DFT results

Task: estimate the DFT (LDA) result for the hexagonal Ag2V3S6Te (10-10) surface (P-62m, hexagonal) (4.7 Å film).
Answer: electron work function 5.23 eV

Q: What does r²SCAN+SOC give for the P(C) defect (site 4 of 5) in rhombohedral Ti3VWC5 (R3m, rhombohedral) (1 in 20)?
A: The DOS within ~0.4 eV of EF is 0.281 states/eV per atom.

Task: estimate the MACE-MPA-0 (machine-learned potential) result for hexagonal YNi2Ge (P63/mmc, hexagonal).
Answer: compression modulus 100 GPa

Task: estimate the hybrid DFT (HSE06) result for a neutral Te vacancy in InGa2Te4 (I-4) (35-atom cell).
Answer: DOS within ~0.4 eV of EF 0.203 states/eV per atom

Q: What does hybrid DFT (HSE06) give for the rhombohedral BeZn3Se4 (11-20) surface (R3m, rhombohedral) (7.8 Å film)?
A: The E_vac − E_CBM is 3.21 eV.

Task: estimate the PET-MAD-S 1.6 (machine-learned potential) result for Lu4Se3S (Pm-3m).
Answer: Voigt–Reuss–Hill shear modulus 37.47 GPa, VRH Young's modulus 98.73 GPa, max. Γ phonon freq. (computed cell) 227.6 1/cm, alloy formation enthalpy from the Fm-3m parent compounds LuS and LuSe 24.21 meV/atom, Poisson's ratio (Hill) 0.318 and speed of sound (longitudinal, polycrystalline) 3.869 km s⁻¹

Task: estimate the DFT (r2SCAN) result for Ba2SrCa (F-43m).
Answer: cell length a 9.644 Å

Q: What does DFT (PBEsol) give for monoclinic Ag2Te3S (Cc, monoclinic) (remark: without LO-TO splitting)?
A: The highest phonon wavenumber at q = 0 (without LO–TO splitting) is 197 1/cm.